r2SCAN on r2SCAN+rVV10 geometries predicts that substitutionally doped 2H-MoS2 (P63/mmc, Br on S, site fraction 6.25%, N_Br = 2.3×10²¹ cm⁻³) (bulk layered structure, periodically repeated neutral impurities, r2SCAN+rVV10 lattice of the pure host, spin-orbit coupling not included) (remark: not checked against measurements; its carriers are neither clearly free nor bound) has a dopant scattering strength for electrons 0.02 eV from the band edge at scattering vector 1.14 Å⁻¹, as rms matrix element times cell volume of 38 eV Å³.

LAK on r2SCAN geometries predicts that monoclinic β-Ga2O3 (C2/m) with 8.33% of the Ga atoms replaced by Si (3.2×10²¹ cm⁻³) (neutral impurity under periodic boundary conditions, site surrounded by 4 O, cell held at the undoped r2SCAN lattice, without spin-orbit coupling) (remark: not checked against measurements) has a dopant scattering strength for electrons 1.74 eV from the band edge at scattering vector 0.87 Å⁻¹, as rms matrix element times cell volume of 5 eV Å³.

r2SCAN meta-GGA predicts that 4H-SiC (P63mc) doped with arsenic to 1.3×10²¹ cm⁻³ (2.78% of the carbon sites) (dopants: neutral and periodic, site: hexagonal, neighbors: 4 Si, lattice: undoped r2SCAN, site symmetry: 3m, SOC: off) (remark: not checked against measurements; another form is close in energy, and other methods may prefer it) has a dopant scattering strength for electrons 0.40 eV from the band edge at scattering vector 0.79 Å⁻¹, as rms matrix element times cell volume of 70 eV Å³.

TASK on r2SCAN geometries predicts that β-Ga2O3 (C2/m) with Si on 1.67% of the Ga sites (6.3×10²⁰ cm⁻³) (periodic array of neutral dopants, site beside 4 O, at the undoped r2SCAN lattice, no spin-orbit coupling) (remark: not checked against measurements) has a dopant scattering strength for electrons 0.92 eV from the band edge at scattering vector 0.56 Å⁻¹, as rms matrix element times cell volume of 26 eV Å³.